Relaxed structures from a DFT study of Cr at the Σ5 (001) twist grain boundary in fcc Rh

They can include metastable forms and reference structures, such as a clean host or a free molecule. Learned potentials proposed many of the starting structures, and made any amorphous part.

A periodic cell (CrRh149, net moment 0.3 μB), relaxed in r2SCAN with the first 20 atoms held:
150
Lattice="6.0093 6.0093 0 -6.0093 6.0093 0 -1.7949 2.9904 29.013" pbc="T T T"
Rh 1.199 3.612 0.053
Rh 1.199 9.621 0.053
Rh -1.803 6.61 1.849
Rh 4.206 6.611 1.849
Rh 0.623 1.818 2.097
Rh -0.586 4.186 2.097
Rh -4.228 5.393 2.096
Rh 1.781 5.392 2.096
Rh 0.623 7.827 2.097
Rh -3.02 9.035 2.098
Rh 2.989 9.035 2.098
Rh -0.586 10.195 2.097
Rh -1.814 4.178 28.816
Rh -4.18 5.386 28.814
Rh -3.021 7.82 28.818
Rh 2.988 7.82 28.818
Rh -5.389 9.029 28.817
Rh 0.62 9.029 28.817
Rh -1.814 10.187 28.816
Rh -4.18 11.394 28.814
Rh -1.207 2.39 3.915
Rh -2.4 4.821 3.915
Rh 3.61 4.821 3.917
Rh -0.011 6.01 3.917
Rh -3.592 7.206 3.917
Rh 2.414 7.205 3.917
Rh -1.205 8.4 3.915
Rh -0.012 12.021 3.917
Rh 1.204 3.606 3.955
Rh 1.203 9.617 3.955
Rh 0.601 1.794 5.827
Rh -0.608 4.205 5.83
Rh -4.202 5.416 5.834
Rh 1.806 5.414 5.837
Rh -1.8 6.608 5.83
Rh 4.208 6.608 5.832
Rh 0.601 7.803 5.829
Rh -2.995 9.01 5.831
Rh 3.011 9.011 5.828
Rh -0.607 10.217 5.831
Rh -1.189 2.409 7.721
Rh 1.2 3.606 7.736
Rh -2.409 4.8 7.73
Rh -0.006 6.011 7.726
Rh -3.603 7.209 7.726
Rh 2.413 7.212 7.734
Rh -1.196 8.413 7.73
Rh 1.206 9.607 7.727
Rh -2.409 10.81 7.733
Rh 0 12.015 7.733
Rh -0.595 4.208 9.633
Rh -4.208 5.409 9.629
Rh 1.819 5.4 9.643
Rh -1.8 6.601 9.625
Rh 4.202 6.587 9.633
Rh -5.398 7.811 9.633
Rh 0.611 7.806 9.633
Rh -3.005 9.028 9.642
Rh 2.995 9.009 9.631
Rh -0.61 10.227 9.639
Rh -1.214 2.387 11.504
Rh 1.228 3.626 11.549
Rh -2.413 4.809 11.54
Rh 0.025 5.997 11.541
Rh -3.599 7.206 11.541
Rh 2.412 7.167 11.544
Rh -1.208 8.43 11.5
Rh 1.198 9.635 11.542
Rh -0.006 12.008 11.538
Cr -2.417 10.807 11.57
Rh 4.223 6.612 13.346
Rh -2.98 9.001 13.348
Rh -0.625 10.201 13.342
Rh -0.625 4.183 13.359
Rh -1.776 6.625 13.357
Rh -5.427 7.833 13.357
Rh 0.586 7.833 13.354
Rh 3.017 8.986 13.355
Rh -4.209 5.412 13.599
Rh 1.806 5.402 13.585
Rh -1.2 2.408 15.415
Rh -1.198 8.412 15.401
Rh -2.418 5.983 15.648
Rh -4.783 7.192 15.647
Rh 1.225 7.192 15.646
Rh -3.629 9.627 15.645
Rh 2.379 9.628 15.647
Rh -2.419 11.996 15.648
Rh 0.016 4.826 15.653
Rh 0.01 10.841 15.651
Rh -1.799 4.19 17.467
Rh -4.206 5.405 17.505
Rh 1.804 5.406 17.504
Rh -0.602 6.621 17.467
Rh -2.99 7.812 17.466
Rh 3.018 7.813 17.466
Rh -5.418 9.006 17.469
Rh 0.589 9.008 17.467
Rh -1.8 10.197 17.465
Rh -0.604 12.63 17.467
Rh -1.199 2.398 19.383
Rh -0.007 4.802 19.382
Rh -2.394 6.007 19.38
Rh -4.808 7.214 19.383
Rh 1.201 7.214 19.383
Rh -1.199 8.409 19.384
Rh -3.602 9.603 19.381
Rh 2.408 9.603 19.381
Rh -0.007 10.811 19.381
Rh -2.394 12.017 19.381
Rh -1.806 4.202 21.28
Rh -4.204 5.404 21.283
Rh 1.805 5.404 21.283
Rh -0.593 6.606 21.285
Rh -3.002 7.801 21.281
Rh 3.008 7.801 21.28
Rh -5.407 9.015 21.28
Rh 0.602 9.014 21.28
Rh -1.806 10.211 21.28
Rh -0.592 12.614 21.285
Rh 0.008 4.802 23.184
Rh -2.4 5.999 23.184
Rh -4.805 7.212 23.184
Rh 1.204 7.212 23.184
Rh -7.215 8.407 23.18
Rh -1.205 8.407 23.18
Rh -3.603 9.609 23.181
Rh 2.406 9.608 23.181
Rh 0.008 10.811 23.184
Rh -2.4 12.008 23.184
Rh -1.791 4.202 25.083
Rh -4.206 5.41 25.083
Rh -0.599 6.605 25.081
Rh -3 7.799 25.081
Rh 3.01 7.799 25.082
Rh -5.413 9.006 25.083
Rh 0.596 9.005 25.083
Rh -1.791 10.211 25.083
Rh -4.206 11.42 25.083
Rh -0.599 12.614 25.081
Rh 0.001 4.814 26.998
Rh -2.387 6.007 26.996
Rh -4.817 7.201 26.997
Rh 1.193 7.201 26.997
Rh -7.204 8.393 26.998
Rh -1.194 8.393 26.998
Rh -3.601 9.608 26.959
Rh 2.408 9.608 26.959
Rh 0.001 10.824 26.998
Rh -2.387 12.016 26.996

A periodic cell (CrRh149), relaxed in r2SCAN with the first 20 atoms held:
150
Lattice="6.0093 6.0093 0 -6.0093 6.0093 0 -1.7949 2.9904 29.013" pbc="T T T"
Rh 1.199 3.612 0.053
Rh 1.199 9.621 0.053
Rh -1.803 6.61 1.849
Rh 4.206 6.611 1.849
Rh 0.623 1.818 2.097
Rh -0.586 4.186 2.097
Rh -4.228 5.393 2.096
Rh 1.781 5.392 2.096
Rh 0.623 7.827 2.097
Rh -3.02 9.035 2.098
Rh 2.989 9.035 2.098
Rh -0.586 10.195 2.097
Rh -1.814 4.178 28.816
Rh -4.18 5.386 28.814
Rh -3.021 7.82 28.818
Rh 2.988 7.82 28.818
Rh -5.389 9.029 28.817
Rh 0.62 9.029 28.817
Rh -1.814 10.187 28.816
Rh -4.18 11.394 28.814
Rh -1.206 2.391 3.913
Rh -2.398 4.822 3.917
Rh 3.608 4.822 3.917
Rh -0.012 6.012 3.917
Rh -3.595 7.206 3.917
Rh 2.413 7.209 3.918
Rh -1.206 8.4 3.914
Rh -0.015 12.021 3.918
Rh 1.204 3.604 3.956
Rh 1.203 9.616 3.955
Rh 0.599 1.794 5.829
Rh -0.607 4.209 5.829
Rh -4.204 5.416 5.833
Rh 1.805 5.416 5.834
Rh -1.802 6.61 5.832
Rh 4.205 6.61 5.83
Rh 0.599 7.805 5.831
Rh -2.997 9.012 5.831
Rh 3.012 9.014 5.828
Rh -0.609 10.218 5.831
Rh -1.196 2.404 7.727
Rh 1.189 3.612 7.728
Rh -2.415 4.796 7.724
Rh -0.002 6.013 7.734
Rh -3.596 7.219 7.734
Rh 2.417 7.213 7.725
Rh -1.196 8.414 7.729
Rh 1.193 9.614 7.736
Rh -2.409 10.809 7.733
Rh 0.005 12.025 7.725
Rh -0.597 4.219 9.629
Rh -4.207 5.411 9.629
Rh 1.802 5.411 9.629
Rh -1.8 6.62 9.641
Rh 4.201 6.6 9.623
Rh -5.397 7.809 9.629
Rh 0.591 7.818 9.646
Rh -2.996 9.011 9.647
Rh 2.993 9.02 9.629
Rh -0.606 10.208 9.646
Rh -1.204 2.404 11.498
Rh 1.214 3.611 11.54
Rh -2.405 4.822 11.538
Rh 0.005 6.03 11.543
Rh -3.588 7.205 11.542
Rh 2.392 7.208 11.538
Cr -1.203 8.414 11.518
Rh 1.184 9.623 11.545
Rh -2.407 10.802 11.542
Rh 0.003 12.01 11.538
Rh -1.78 6.63 13.347
Rh 0.583 7.839 13.347
Rh -2.985 8.991 13.344
Rh -0.625 10.201 13.347
Rh -0.616 4.191 13.355
Rh 4.219 6.63 13.355
Rh -5.426 7.83 13.355
Rh 3.024 9.001 13.353
Rh -4.206 5.409 13.597
Rh 1.803 5.408 13.597
Rh -1.198 2.395 15.409
Rh -1.198 8.404 15.399
Rh -4.778 7.186 15.644
Rh 1.225 7.184 15.649
Rh 2.383 9.621 15.647
Rh -2.413 11.985 15.648
Rh 0.02 4.822 15.65
Rh -2.415 5.982 15.653
Rh -3.621 9.623 15.652
Rh 0.021 10.825 15.655
Rh -1.796 4.183 17.466
Rh -4.202 5.399 17.505
Rh 1.808 5.399 17.505
Rh -0.6 6.615 17.468
Rh -2.987 7.808 17.468
Rh 3.023 7.806 17.466
Rh -5.417 9.001 17.467
Rh 0.593 8.999 17.469
Rh -1.795 10.192 17.468
Rh -0.598 12.625 17.465
Rh -1.196 2.395 19.384
Rh -0.005 4.797 19.381
Rh -2.392 6.002 19.381
Rh -4.805 7.21 19.383
Rh 1.206 7.208 19.383
Rh -1.196 8.404 19.384
Rh -3.6 9.599 19.381
Rh 2.411 9.598 19.382
Rh -0.004 10.807 19.381
Rh -2.391 12.012 19.381
Rh -1.804 4.198 21.28
Rh -4.202 5.401 21.284
Rh 1.807 5.401 21.284
Rh -0.59 6.602 21.285
Rh -3 7.797 21.28
Rh 3.01 7.797 21.28
Rh -5.405 9.011 21.28
Rh 0.604 9.011 21.28
Rh -1.804 10.208 21.281
Rh -0.59 12.611 21.285
Rh 0.01 4.799 23.184
Rh -2.398 5.996 23.184
Rh -4.804 7.209 23.184
Rh 1.206 7.21 23.184
Rh -7.213 8.404 23.18
Rh -1.204 8.405 23.18
Rh -3.601 9.606 23.181
Rh 2.408 9.606 23.181
Rh 0.01 10.808 23.184
Rh -2.398 12.005 23.185
Rh -1.79 4.2 25.083
Rh -4.204 5.408 25.083
Rh -0.598 6.603 25.081
Rh -2.998 7.797 25.082
Rh 3.011 7.797 25.082
Rh -5.412 9.003 25.083
Rh 0.597 9.004 25.084
Rh -1.79 10.209 25.083
Rh -4.205 11.418 25.083
Rh -0.598 12.612 25.081
Rh 0.001 4.813 26.998
Rh -2.387 6.006 26.996
Rh -4.816 7.2 26.997
Rh 1.193 7.2 26.997
Rh -7.204 8.392 26.999
Rh -1.194 8.392 26.999
Rh -3.601 9.607 26.959
Rh 2.408 9.607 26.959
Rh 0.001 10.823 26.998
Rh -2.387 12.015 26.996

A periodic cell (CrRh149, net moment 0.8 μB), relaxed in r2SCAN with the first 20 atoms held:
150
Lattice="6.0093 6.0093 0 -6.0093 6.0093 0 -1.7949 2.9904 29.013" pbc="T T T"
Rh 1.199 3.612 0.053
Rh 1.199 9.621 0.053
Rh -1.803 6.61 1.849
Rh 4.206 6.611 1.849
Rh 0.623 1.818 2.097
Rh -0.586 4.186 2.097
Rh -4.228 5.393 2.096
Rh 1.781 5.392 2.096
Rh 0.623 7.827 2.097
Rh -3.02 9.035 2.098
Rh 2.989 9.035 2.098
Rh -0.586 10.195 2.097
Rh -1.814 4.178 28.816
Rh -4.18 5.386 28.814
Rh -3.021 7.82 28.818
Rh 2.988 7.82 28.818
Rh -5.389 9.029 28.817
Rh 0.62 9.029 28.817
Rh -1.814 10.187 28.816
Rh -4.18 11.394 28.814
Rh -1.206 2.391 3.913
Rh -2.4 4.822 3.916
Rh 3.609 4.822 3.916
Rh -0.013 6.012 3.916
Rh -3.595 7.207 3.916
Rh 2.414 7.206 3.916
Rh -1.206 8.401 3.914
Rh -0.013 12.021 3.916
Rh 1.203 3.606 3.954
Rh 1.203 9.616 3.953
Rh 0.599 1.795 5.827
Rh -0.608 4.209 5.827
Rh -4.204 5.416 5.831
Rh 1.805 5.416 5.831
Rh -1.802 6.61 5.828
Rh 4.206 6.61 5.828
Rh 0.6 7.805 5.828
Rh -2.998 9.011 5.827
Rh 3.012 9.013 5.826
Rh -0.609 10.218 5.827
Rh -1.196 2.404 7.723
Rh 1.195 3.605 7.732
Rh -2.409 4.803 7.728
Rh 0 6.009 7.728
Rh -3.6 7.217 7.729
Rh 2.409 7.219 7.729
Rh -1.196 8.413 7.725
Rh 1.196 9.617 7.732
Rh -2.411 10.813 7.727
Rh -0.002 12.019 7.728
Rh -0.599 4.215 9.63
Rh -4.208 5.41 9.629
Rh 1.802 5.41 9.628
Rh -1.806 6.603 9.624
Rh 4.202 6.604 9.625
Rh -5.402 7.81 9.63
Rh 0.609 7.811 9.629
Rh -3.014 9.017 9.629
Rh 2.997 9.019 9.63
Rh -0.601 10.226 9.629
Rh -1.204 2.404 11.504
Rh 1.199 3.62 11.539
Rh -2.416 4.807 11.537
Rh 0.012 6.011 11.544
Rh -3.608 7.198 11.543
Rh 2.405 7.197 11.536
Rh -1.204 8.413 11.5
Rh 1.203 9.629 11.546
Rh -2.415 10.82 11.543
Rh 0.013 12.024 11.537
Rh -0.621 4.192 13.361
Rh -1.782 6.636 13.363
Rh 4.223 6.628 13.36
Rh -5.425 7.834 13.362
Rh 0.575 7.836 13.363
Rh -2.98 8.993 13.36
Rh 3.021 8.995 13.36
Rh -0.624 10.193 13.363
Rh -4.207 5.408 13.606
Rh 1.802 5.408 13.606
Rh -1.198 2.396 15.414
Cr -1.198 8.407 15.409
Rh -4.764 7.201 15.649
Rh 0.004 4.838 15.654
Rh -2.413 5.978 15.653
Rh 1.23 7.188 15.651
Rh -3.626 9.621 15.653
Rh 2.369 9.608 15.653
Rh 0.02 10.831 15.655
Rh -2.397 11.971 15.652
Rh -1.8 4.186 17.471
Rh -4.202 5.4 17.508
Rh 1.808 5.4 17.507
Rh -0.598 6.623 17.467
Rh -2.979 7.807 17.468
Rh 3.021 7.803 17.47
Rh -5.415 9.006 17.471
Rh 0.586 9.002 17.469
Rh -1.796 10.185 17.467
Rh -0.595 12.623 17.47
Rh -1.196 2.395 19.389
Rh 0 4.791 19.39
Rh -2.389 6.004 19.385
Rh -4.812 7.206 19.392
Rh 1.203 7.211 19.386
Rh -1.196 8.405 19.387
Rh -3.598 9.597 19.384
Rh 2.418 9.603 19.39
Rh -0.006 10.807 19.385
Rh -2.395 12.02 19.39
Rh -1.803 4.198 21.285
Rh -4.202 5.401 21.287
Rh 1.808 5.401 21.286
Rh -0.59 6.602 21.287
Rh -3 7.798 21.282
Rh 3.01 7.798 21.285
Rh -5.405 9.011 21.285
Rh 0.605 9.011 21.282
Rh -1.804 10.209 21.282
Rh -0.591 12.612 21.29
Rh 0.009 4.8 23.186
Rh -2.399 5.996 23.187
Rh -4.803 7.211 23.187
Rh 1.205 7.209 23.186
Rh -7.213 8.405 23.184
Rh -1.203 8.405 23.181
Rh -3.601 9.607 23.183
Rh 2.408 9.605 23.184
Rh 0.01 10.809 23.186
Rh -2.397 12.005 23.187
Rh -1.79 4.2 25.086
Rh -4.204 5.409 25.086
Rh -0.598 6.603 25.082
Rh -2.998 7.798 25.082
Rh 3.011 7.797 25.084
Rh -5.412 9.005 25.086
Rh 0.597 9.003 25.084
Rh -1.789 10.21 25.085
Rh -4.204 11.418 25.086
Rh -0.597 12.612 25.084
Rh 0.001 4.814 26.999
Rh -2.387 6.007 26.997
Rh -4.816 7.2 26.998
Rh 1.193 7.2 26.998
Rh -7.203 8.392 27
Rh -1.194 8.393 26.999
Rh -3.601 9.607 26.96
Rh 2.408 9.607 26.96
Rh 0.001 10.823 26.999
Rh -2.387 12.015 26.998

A periodic cell (CrRh149, net moment 0.2 μB), relaxed in r2SCAN with the first 20 atoms held:
150
Lattice="6.0093 6.0093 0 -6.0093 6.0093 0 -1.7949 2.9904 29.013" pbc="T T T"
Rh 1.199 3.612 0.053
Rh 1.199 9.621 0.053
Rh -1.803 6.61 1.849
Rh 4.206 6.611 1.849
Rh 0.623 1.818 2.097
Rh -0.586 4.186 2.097
Rh -4.228 5.393 2.096
Rh 1.781 5.392 2.096
Rh 0.623 7.827 2.097
Rh -3.02 9.035 2.098
Rh 2.989 9.035 2.098
Rh -0.586 10.195 2.097
Rh -1.814 4.178 28.816
Rh -4.18 5.386 28.814
Rh -3.021 7.82 28.818
Rh 2.988 7.82 28.818
Rh -5.389 9.029 28.817
Rh 0.62 9.029 28.817
Rh -1.814 10.187 28.816
Rh -4.18 11.394 28.814
Rh -1.207 2.393 3.915
Rh -2.399 4.824 3.917
Rh 3.607 4.824 3.918
Rh -0.013 6.015 3.915
Rh -3.595 7.209 3.917
Rh 2.413 7.209 3.917
Rh -1.206 8.404 3.916
Rh -0.013 12.024 3.916
Rh 1.203 3.608 3.956
Rh 1.203 9.619 3.955
Rh 0.599 1.8 5.829
Rh -0.609 4.212 5.83
Rh -4.202 5.422 5.835
Rh 1.803 5.421 5.836
Rh -1.802 6.615 5.83
Rh 4.204 6.614 5.831
Rh 0.599 7.812 5.831
Rh -2.998 9.017 5.83
Rh 3.011 9.017 5.827
Rh -0.609 10.224 5.83
Rh -1.197 2.41 7.729
Rh 1.195 3.614 7.737
Rh -2.41 4.81 7.731
Rh -0.003 6.017 7.731
Rh -3.601 7.225 7.734
Rh 2.406 7.225 7.732
Rh -1.197 8.421 7.731
Rh 1.195 9.625 7.735
Rh -2.411 10.82 7.733
Rh -0.001 12.026 7.73
Rh -0.611 4.229 9.628
Rh -4.215 5.41 9.627
Rh 1.801 5.418 9.633
Rh -1.809 6.615 9.631
Rh 4.211 6.625 9.618
Rh -5.398 7.822 9.636
Rh 0.615 7.815 9.628
Rh -3.015 9.027 9.634
Rh 2.994 9.027 9.635
Rh -0.604 10.235 9.637
Rh -1.197 2.41 11.506
Rh -2.414 4.829 11.547
Rh 0.011 6.021 11.546
Rh 2.396 7.205 11.543
Rh -1.22 8.433 11.512
Rh 1.223 3.627 11.561
Rh -3.604 7.223 11.557
Rh 1.197 9.644 11.55
Rh -2.423 10.824 11.551
Rh 0.013 12.032 11.553
Rh -0.614 4.195 13.36
Rh 4.213 6.631 13.357
Rh -1.785 6.654 13.366
Rh -5.413 7.863 13.377
Rh 0.575 7.861 13.367
Cr -2.978 9.007 13.366
Rh 3.022 9.003 13.354
Rh -0.651 10.203 13.371
Rh -4.186 5.44 13.597
Rh 1.82 5.388 13.592
Rh -1.194 2.382 15.412
Rh -1.208 8.404 15.392
Rh 1.234 7.169 15.639
Rh -3.618 9.585 15.593
Rh 2.384 9.614 15.649
Rh -2.408 11.968 15.647
Rh 0.021 4.809 15.654
Rh -2.412 5.969 15.652
Rh -4.781 7.164 15.655
Rh 0.027 10.813 15.661
Rh -1.794 4.173 17.467
Rh -4.199 5.387 17.512
Rh 1.807 5.389 17.5
Rh -0.594 6.604 17.464
Rh -2.987 7.799 17.464
Rh 3.025 7.793 17.463
Rh -5.417 8.99 17.466
Rh 0.597 8.988 17.471
Rh -1.801 10.174 17.458
Rh -0.599 12.608 17.47
Rh -1.195 2.383 19.383
Rh -0.002 4.787 19.38
Rh -2.388 5.992 19.382
Rh -4.803 7.201 19.383
Rh 1.206 7.198 19.382
Rh -1.197 8.393 19.381
Rh -3.598 9.589 19.378
Rh 2.414 9.586 19.382
Rh -0.003 10.796 19.381
Rh -2.392 12.001 19.379
Rh -1.803 4.19 21.28
Rh -4.203 5.391 21.282
Rh 1.809 5.392 21.283
Rh -0.59 6.593 21.285
Rh -2.999 7.79 21.279
Rh 3.013 7.789 21.279
Rh -5.404 9.003 21.279
Rh 0.606 8.999 21.278
Rh -1.802 10.199 21.279
Rh -0.589 12.602 21.284
Rh 0.011 4.793 23.184
Rh -2.398 5.989 23.183
Rh -4.803 7.203 23.184
Rh 1.207 7.202 23.185
Rh -7.212 8.399 23.18
Rh -1.203 8.398 23.179
Rh -3.6 9.6 23.181
Rh 2.409 9.599 23.181
Rh 0.011 10.802 23.183
Rh -2.397 11.999 23.184
Rh -1.789 4.196 25.083
Rh -4.204 5.404 25.083
Rh -0.598 6.598 25.081
Rh -2.998 7.793 25.081
Rh 3.012 7.793 25.082
Rh -5.412 8.999 25.083
Rh 0.598 8.999 25.083
Rh -1.789 10.205 25.083
Rh -4.204 11.413 25.083
Rh -0.597 12.608 25.081
Rh 0.001 4.811 26.998
Rh -2.387 6.004 26.996
Rh -4.816 7.197 26.997
Rh 1.194 7.198 26.997
Rh -7.203 8.39 26.998
Rh -1.194 8.39 26.998
Rh -3.601 9.605 26.959
Rh 2.408 9.605 26.959
Rh 0.001 10.82 26.997
Rh -2.387 12.013 26.996

A periodic cell (CrRh149, net moment 0.3 μB), relaxed in r2SCAN with the first 20 atoms held:
150
Lattice="6.0093 6.0093 0 -6.0093 6.0093 0 -1.7949 2.9904 29.013" pbc="T T T"
Rh 1.199 3.612 0.053
Rh 1.199 9.621 0.053
Rh -1.803 6.61 1.849
Rh 4.206 6.611 1.849
Rh 0.623 1.818 2.097
Rh -0.586 4.186 2.097
Rh -4.228 5.393 2.096
Rh 1.781 5.392 2.096
Rh 0.623 7.827 2.097
Rh -3.02 9.035 2.098
Rh 2.989 9.035 2.098
Rh -0.586 10.195 2.097
Rh -1.814 4.178 28.816
Rh -4.18 5.386 28.814
Rh -3.021 7.82 28.818
Rh 2.988 7.82 28.818
Rh -5.389 9.029 28.817
Rh 0.62 9.029 28.817
Rh -1.814 10.187 28.816
Rh -4.18 11.394 28.814
Rh -1.206 2.394 3.914
Rh -2.4 4.824 3.917
Rh 3.609 4.824 3.917
Rh -0.013 6.014 3.918
Rh -3.595 7.209 3.916
Rh 2.414 7.208 3.916
Rh -1.206 8.403 3.915
Rh -0.012 12.024 3.917
Rh 1.204 3.609 3.955
Rh 1.203 9.618 3.955
Rh 0.6 1.8 5.83
Rh -0.608 4.214 5.829
Rh -4.204 5.42 5.834
Rh 1.806 5.421 5.835
Rh -1.803 6.614 5.83
Rh 4.207 6.615 5.829
Rh 0.599 7.81 5.831
Rh -2.997 9.017 5.829
Rh 3.012 9.016 5.828
Rh -0.609 10.224 5.83
Rh -1.196 2.411 7.727
Rh 1.196 3.613 7.735
Rh -2.411 4.808 7.731
Rh -0.001 6.016 7.732
Rh -3.599 7.225 7.732
Rh 2.41 7.225 7.732
Rh -1.197 8.421 7.729
Rh 1.195 9.622 7.734
Rh -2.41 10.822 7.733
Rh 0.002 12.026 7.732
Rh -0.601 4.223 9.636
Rh -4.208 5.42 9.633
Rh 1.8 5.42 9.635
Rh -1.805 6.611 9.628
Rh 4.204 6.614 9.628
Rh -5.403 7.821 9.634
Rh 0.61 7.82 9.631
Rh -3.013 9.027 9.633
Rh 2.998 9.026 9.634
Rh -0.598 10.235 9.632
Rh -1.205 2.413 11.512
Rh -2.417 4.823 11.546
Rh 0.011 6.016 11.548
Rh -3.611 7.213 11.541
Rh 2.403 7.207 11.547
Rh -1.202 8.425 11.5
Rh 1.206 9.638 11.547
Rh -2.412 10.833 11.542
Rh 0.013 12.03 11.55
Rh 1.198 3.637 11.556
Rh -0.618 4.229 13.419
Rh -1.785 6.648 13.355
Rh 4.229 6.642 13.37
Rh 0.586 7.844 13.363
Rh -5.42 7.854 13.367
Rh -2.984 9.008 13.353
Rh 3.02 9.002 13.359
Rh -0.625 10.209 13.364
Rh -4.203 5.42 13.6
Rh 1.79 5.408 13.62
Rh -1.182 2.414 15.42
Rh -1.175 8.371 15.414
Cr 0.032 4.806 15.648
Rh -2.401 5.949 15.637
Rh 1.229 7.158 15.645
Rh -3.649 9.62 15.644
Rh -2.422 11.961 15.647
Rh -4.794 7.181 15.653
Rh 2.394 9.619 15.653
Rh 0.022 10.818 15.66
Rh -1.778 4.175 17.453
Rh -4.195 5.392 17.506
Rh 1.792 5.379 17.5
Rh -0.592 6.588 17.453
Rh -2.985 7.791 17.458
Rh 3.022 7.793 17.467
Rh -5.424 8.998 17.462
Rh 0.594 8.983 17.466
Rh -1.802 10.176 17.464
Rh -0.602 12.616 17.468
Rh -1.196 2.385 19.383
Rh -0.006 4.786 19.38
Rh -2.387 5.991 19.378
Rh -4.797 7.187 19.393
Rh 1.202 7.196 19.38
Rh -1.202 8.402 19.388
Rh -3.601 9.586 19.377
Rh 2.401 9.583 19.386
Rh -0.006 10.796 19.379
Rh -2.384 12.006 19.386
Rh -1.804 4.19 21.278
Rh -4.203 5.393 21.282
Rh 1.807 5.391 21.28
Rh -0.591 6.594 21.282
Rh -3 7.788 21.281
Rh 3.008 7.789 21.28
Rh -5.405 9.001 21.278
Rh 0.606 9.002 21.28
Rh -1.804 10.197 21.279
Rh -0.594 12.601 21.284
Rh 0.01 4.792 23.183
Rh -2.399 5.989 23.184
Rh -4.806 7.203 23.183
Rh 1.207 7.202 23.184
Rh -7.215 8.398 23.179
Rh -1.201 8.397 23.179
Rh -3.601 9.598 23.181
Rh 2.408 9.602 23.18
Rh 0.01 10.802 23.185
Rh -2.399 11.996 23.183
Rh -1.79 4.196 25.082
Rh -4.205 5.405 25.083
Rh -0.597 6.598 25.08
Rh -2.998 7.793 25.083
Rh 3.011 7.792 25.083
Rh -5.413 8.998 25.082
Rh 0.599 8.999 25.084
Rh -1.789 10.204 25.083
Rh -4.204 11.412 25.081
Rh -0.599 12.607 25.081
Rh 0.001 4.811 26.997
Rh -2.387 6.004 26.996
Rh -4.817 7.198 26.997
Rh 1.193 7.197 26.997
Rh -7.204 8.39 26.998
Rh -1.193 8.39 26.998
Rh -3.601 9.605 26.959
Rh 2.408 9.605 26.959
Rh 0.001 10.82 26.998
Rh -2.387 12.013 26.997
